Computed values

Crystal  Space group  System  Method  Remark  Result
rhombohedral HfMoC2  R-3m  -  WC  -  density of states within about 0.2 eV of the Fermi energy 0.316 states/eV per atom; average vF 5.141 10⁵ m/s
trigonal VSe2  P-3m1  -  r2SCAN meta-GGA  not the ground state  density of states within about 0.2 eV of the Fermi energy 0.421 states/eV per atom; average vF 2.548 10⁵ m/s; degree of spin polarisation around EF 47.94 %; maximum site-projected spin moment 1.152 Bohr magnetons
orthorhombic ordered Si2.5Ge0.5C2  Imm2  under biaxial strain of -0.75% in the (001) plane  DFT-LDA  -  density of states within about 0.2 eV of the Fermi energy 0.085 states/eV per atom
orthorhombic ordered Si0.5Ge0.5  Iba2  under biaxial strain of +2.4% in the (001) plane  DFT (PBEsol)  -  density of states within about 0.2 eV of the Fermi energy 0.140 states/eV per atom; elastic strain energy 10.67 meV/atom; average in-plane normal stress (+ tensile, − compressive) 3.692 GPa
orthorhombic MnFe3Pt2Pd2  Pmmm  +2.4% strain applied along the [100] axis  DFT-LDA  -  density of states within about 0.2 eV of the Fermi energy 1.269 states/eV per atom; degree of spin polarisation around EF -31.10 %; maximum site-projected spin moment 3.022 Bohr magnetons
monoclinic PtNi3GeSi3  Pm  under biaxial strain of +2% in the (010) plane  DFT-LDA  -  density of states within about 0.2 eV of the Fermi energy 0.334 states/eV per atom
CsCl-type TiRu  -  -  DFT (PBEsol)  -  density of states within about 0.2 eV of the Fermi energy 0.254 states/eV per atom; average vF 7.322 10⁵ m/s; VRH shear modulus G 116.3 GPa; modulus of elasticity (Hill average) 299.4 GPa; C11 447.9 GPa; C12 127.8 GPa
face-centered cubic W  -  -  DFT (PBEsol)  -  density of states within about 0.2 eV of the Fermi energy 1.244 states/eV per atom; average vF 4.908 10⁵ m/s
hexagonal BaVS3  P6_3/mmc  sheared by +3% between the [0001] and [1-100] axes  optB88-vdW  -  density of states within about 0.2 eV of the Fermi energy 0.708 states/eV per atom; degree of spin polarisation around EF 81.35 %; maximum site-projected spin moment 0.755 Bohr magnetons
orthorhombic Ni2AgCuAl2  Amm2  biaxially strained by +3.6% in the (001) plane, cell otherwise fixed  AM05  -  density of states within about 0.2 eV of the Fermi energy 0.408 states/eV per atom; elastic strain energy 36.21 meV/atom; average in-plane normal stress (+ tensile, − compressive) 9.489 GPa
fluorite-type CoSi2  Fm-3m  -3% strain applied along the [111] axis  r2SCAN meta-GGA  -  density of states within about 0.2 eV of the Fermi energy 0.321 states/eV per atom; average vF 7.763 10⁵ m/s; σ (uniaxial, tension positive) -8.495 GPa
TaWSi2  Pmmm  at 3 GPa  DFT-LDA  -  density of states within about 0.2 eV of the Fermi energy 0.494 states/eV per atom; average vF 6.951 10⁵ m/s